Computed values

Calculations on a monoclinic Pb5SSe2Te2(010) slab [C2/m] (t_film = 4.4 Å) with optPBE-vdW yield a calculated band-gap energy of 1.3 eV. Calculations on a neutral vacant arsenic site (Va_As) (site 1 of 6) in monoclinic Al4GaInAs6 [Cm] (36-atom cell, chemical potentials of the pure elements) with HSE (remark: doubtful: it includes the strain energy of another functional's geometry) yield an E_form of 4.3 eV. Calculations on orthorhombic Al4CuNiRu2 [Pmmm] with HSE yield a density of states N(E) averaged over approximately E_F ± 0.4 eV of 0.187 states/eV per atom. With PET-OMat-S+D3(BJ) (machine-learned potential), we obtain for a neutral indium-on-aluminum antisite (In_Al) in trigonal Al3GaIn2As6 [P31m] (36-atom cell, chemical potentials of the pure elements) an E_form of 0.5 eV. With GGA-PBEsol, we obtain for a rhombohedral CaGeO3(11-20) slab [R-3] (t_film = 5.2 Å) a calculated band-gap energy of 3.1 eV. With r²SCAN, we obtain for the (100) surface of V2CoNi2Si4 [I4mm] (5.7 Å film) a WF of 4.5 eV. Calculations on an orthorhombic NiRu2(001) slab [Cmcm] (t_film = 4.2 Å) with GGA-PBEsol yield a WF of 5.2 eV. With rVV10, we obtain for tetragonal Nb2Se [P4/nmm] a density of states N(E) averaged over approximately E_F ± 0.4 eV of 0.656 states/eV per atom. Calculations on Ge substituting for Si in CaFe2Si2 [I4/mmm] (1 in 10) with HSE yield a density of states N(E) averaged over approximately E_F ± 0.4 eV of 0.324 states/eV per atom, a spin polarization near the Fermi level of 13.94 %, a total magnetic moment per cell of 26 μ_B and a maximum spin magnetic moment on a single atom of 2.910 μ_B. With r2SCAN+D3(BJ)-ATM, we obtain for tin incorporated on the gallium sublattice (Sn_Ga) (site 4 of 7) in monoclinic AlGa7P2Sb6 [Cm] (1 of 21 replaced) (remark: doubtful: the moment doesn't fit the electron count, so bands are partly filled on this k-mesh) a total magnetic moment per cell of 0.750 μ_B and a maximum spin magnetic moment on a single atom of 0.101 μ_B. With r²SCAN, we obtain for mercury incorporated on the gallium sublattice (Hg_Ga) in tetragonal AlGaBa [P4/nmm] (1 of 8 replaced) (remark: doubtful: the k-mesh, or the interpolation on it, may be too coarse) a length of lattice vector a of 4.533 Å, a c of 8.222 Å and a relative variation of the volume per atom of 0.692 %. Calculations on tetragonal NbCs2Cl4I2 [I4/mmm] with GGA-PBEsol yield a frequency of the lowest Γ-point optical mode (negative values denote imaginary frequencies) of 19.78 cm⁻¹. Calculations on monoclinic RhSb3Se6S2 [C2/m] with r2SCAN+D3(BJ) yield an average distance between S and its 3 nearest neighbours of 2.542 Å and an average distance between Se and its 3 nearest neighbours of 2.681 Å. Calculations on monoclinic Mg5SrS6 [C2/m] with LDA yield a m_e* of 0.42 mₑ. With MS-B86bl, we obtain for a (110) film of ZrTiO4 (about 7 Å thick ({100} on the underlying tetragonal axes)) an ionization potential (IP) of 7.4 eV. Calculations on the (11-20) surface of KBiSTe [R3m] (4.3 Å film) with SG4 yield an ionization potential (IP) of 4.4 eV.